Calculated properties

Crystal	Space group	System	Functional	Isomer shift against Ir metal (Ir) [mm/s]
orthorhombic ZrTi$_2$Ir$_2$In$_3$	Amm2	193Ir Mössbauer spectrum	r2SCAN meta-GGA	1.44